r2SCAN+rVV10 run on phosphosilicate glass with one P to eight Si (modelled as Si32P4O74), reaction P-O + HBr → P-Br + H-O of one molecule with one P-O bond, at one 1.55 Å bond picked as typical, with the attacked P bonded to 4 O, and the leaving O to 1 P and 1 Si at an angle of 152° to the bond, at the transition state (remark: the glass is a bond-switching model) finished: atoms-in-molecules (AIM) charge on the P undergoing attack = 3.18 e, Bader charge q(O) of the leaving atom = -1.44 e, Bader charge on the Br atom of the molecule = -0.35 e, net atomic charge of the transferred H from Bader analysis = 0.68 e